{"formula": "TiCoSi", "sg": "#189", "xc": "DFT (PBEsol)", "V/N [Å³/atom]": 12.6}
{"formula": "CoNi₂Si₆", "sg": "#139", "case": "at a pressure of 4.5 GPa", "xc": "PET-OMAD-S (machine-learned potential)", "V/N [Å³/atom]": 12.4}